First-principles data

According to DD-r2SCANH with spin-orbit coupling, LiGaS2 in Pna21 has a difference between the lowest direct and fundamental band gaps (E_dir − Eg) in DD-r2SCANH of 0.00 eV.
At the r2SCAN, with independent particles level, NaNi2Ge (sodium nickel germanide) in P6_3/mmc shows an extinction coefficient k of the film at 193 nm of 1.25 and an index of refraction of the film at 193 nm of 1.60.
According to r2SCAN with independent particles and HSE06's gap, at 589 nm, Ba2Mg3H10 (barium magnesium hydride) in C2/m has an optical birefringence at λ = 589 nm (provided ħω is below the direct bandgap) of 0.018 and a refractive index at 589 nm (for photon energies below the direct gap) of 2.03.
According to r2SCAN+rVV10, Ga4SnSb2Te in I-42m has a magnetic moment per atom of 0.00 μB/atom.
According to DFT-r2SCAN, CsCl-type CsBr in Pm-3m has a cell volume per atom of 40.6 A^3/atom.
According to DFT-r2SCAN, NdCrB4 (neodymium chromium boride) in Pbam (remark: 4f moments left out) has a largest atom-resolved magnetic moment of 1.84 Bohr magnetons, a μ_0M_s of 0.00 T, a magnitude of the spin polarisation of the Fermi-level density of states of 0.00 % and a min(E_non-FM) − EFM of -263 meV per magnetic atom.
At the AMSET (on r2SCAN's bands) level, CaAl2O4 (calcium aluminum oxide) in P2_1 (wavelength: 193, thickness: 2000, diameter: 50, bias: 3, gap: HSE06, bands: semilocal) shows a μn (photodiode) of 32.6 cm² V⁻¹ s⁻¹ and a hole drift mobility in the photodiode of 0.9 cm² V⁻¹ s⁻¹.
At the r2SCAN+rVV10 level, BiPtSe (bismuth platinum selenide) in P2_13 shows a ΔHf of -0.39 eV/atom.
At the DFT-r2SCAN level, Mg7Pt2Au2 intermetallic in Imm2 shows a shear modulus of 30 GPa and a Young modulus of 80 GPa.
According to r2SCAN+rVV10, the (102) face of BaAg4Te3 (barium silver telluride) in P4/mmm has an E_surf of 0.36 J/m2.
According to DFT-r2SCAN, Bi2NiO6 (bismuth nickel oxide) in P4_2/mnm has a cell volume per atom of 12.6 A^3/atom.
At the r2SCAN+rVV10 level, Ba3Pb2(BO3)3Cl in C2221 shows a magnetic moment per atom of 0.00 μB/atom.
At the DFT-r2SCAN level, Sc8C3N in R-3m shows a magnetic moment per atom of 0.00 μB/atom.
According to DFT-r2SCAN, the (111) face of TiW intermetallic in Cmmm has a work function φ of 4.60 eV.
According to HSE06+D3, ZrGeTe3 in Pnma has a cell volume per atom of 29.7 A^3/atom.
According to r2SCAN+rVV10, harmonic, Sb4As3 in R-3m has a minimum r2SCAN phonon frequency at cell-doubling zone-boundary points (negative if imaginary) of 14 cm⁻¹, a maximum Γ-point phonon frequency ω_max (r²SCAN, no non-analytic term correction) of 212 cm⁻¹, a r2SCAN-calculated lowest optical vibrational frequency at Γ (minus sign for imaginary modes) of 27 cm⁻¹, an average phonon frequency ⟨ω⟩ calculated with r2SCAN of 121 cm⁻¹, a DFT-r2SCAN zero point energy of 22.5 meV/atom and a high-to-low edge ratio of the lowest-lying vibrational band gap at the r2SCAN level (1 if no gap opens) of 1.26.
At the r2SCAN+rVV10 level, LiSiS2 in P2/c shows a cell volume per atom of 21.2 A^3/atom.
At the DFT-r2SCAN level, K2PdC2 (potassium palladium carbide) in P-3m1 shows a bulk modulus K of 38 GPa.
According to AMSET without the carriers' screening of phonons (r2SCAN's bands fitted to HSE06's, with spin-orbit coupling), Bi3ScS6 in P21/m (temperature: 600, bands: hse06, carriers: holes, doping: 19) has a relative contribution of polar optical phonons to hole scattering in the pure crystal at 600 K of 97 %, an intrinsic hole–polar-phonon scattering rate at 600 K of 400.5 per ps, an AMSET electrical conductivity at 600 K for a hole concentration of 10¹⁹ cm⁻³ of 4 S/cm, a Seebeck coefficient calculated with AMSET at 600 K and a hole concentration of 10¹⁹ cm⁻³ of 409 μV/K and a ratio of the maximum p-type power factor along the best axis to the worst-axis power factor at the same carrier concentration (AMSET, 600 K) of 22.4.
At the DFT-r2SCAN level, the (011) face of Sc2Ge3 (scandium germanide) in Immm shows an E_surf of 0.85 J/m2.
At the DD-r2SCANH with spin-orbit coupling level, Cu2ZnSiTeS3 in Cm shows a computed band gap Eg of 1.99 eV.
According to HSE06 with spin-orbit coupling, La2O2Te in P-3m1 has a computed band gap Eg of 1.76 eV.
According to DFT-r2SCAN, Sc2HCl2 in C2/m has a spectral width of the transparent region above the lowest plasmon frequency of 0.33 eV, a width of the hyperbolic energy window of 0.16 eV, a C* (CIE L*C*h) of 2, a CIE 1976 lightness (L*) of 63, an a* value of -1 and a b* of -2.
According to a thermal average over PBEsol's bands (fitted to HSE06's, with spin-orbit coupling), Mg2Ga2Te2Se3 in P-3m1 (carriers: holes) has a conductivity effective mass of holes from the HSE06 band structure of 0.612 m0.